First-principles data

| Compound | Case | Method | Remark | Result |
|---|---|---|---|---|
| step from cyclo[CCCH<sub>2</sub>CH<sub>2</sub>CHCHCH<sub>2</sub>CH]* and O* (initial state) to cyclo[CCCH<sub>2</sub>CHCHCHCH<sub>2</sub>CH]* and OH* (final state) on the Rh(211) facet | - | harmonic transition-state theory on r2SCAN+rVV10//rev-vdW-DF2 | the same calculation in rev-vdW-DF2 missed its lab check on barriers; the slab's lower magnetic state isn't used | log10 of the forward rate constant in s⁻¹ at 200 °C, per site at unit coverages -1.6; log10 of the forward rate constant in s⁻¹ at 300 °C, per site at unit coverages 1.0; log10 of the forward rate constant in s⁻¹ at 400 °C, per site at unit coverages 2.8; log₁₀(k_−1/s⁻¹), reverse step, per site with θ = 1 for each reacting adsorbate, T = 300 °C -1.4 |
| Sn-doped polar orthorhombic (Pca2_1) HfO<sub>2</sub> with Sn on 3.12% of the cation sites and uncompensated vacancies on 1.56% of the O sites | zero external stress, one special quasi-random Hf<sub>31</sub>SnO<sub>63</sub> cell, domain-wall-free switching with interchange of the spacer and polar layers | r2SCAN+rVV10 | - | mean anion–cation relative displacement 0.555 Å; path-averaged effective charge of an anion -1.95 e |
| reaction Mo(CH3NCH2)(N(CH3)2)* → Mo(N(CH3)2)* + CH3NCH2* on Si-terminated hexagonal MoSi2(10-11) | - | rev-vdW-DF2 | this method missed its lab check; only an estimate, as no saddle converged | activation energy from the adsorbed reactant 0.18 eV |
| dissociation of adsorbed CH<sub>3</sub>O into adsorbed CH<sub>3</sub> and O on Cu(111) | - | rev-vdW-DF2 | - | stretched C-O bond length in the TS geometry (bond breaking) 2.04 Å; absolute value of the transition-state imaginary frequency, frozen slab 460 cm^-1; net Bader charge on the adsorbate in the activated complex -0.73 e; ZPE correction to E<sub>a</sub>,fwd -0.10 eV |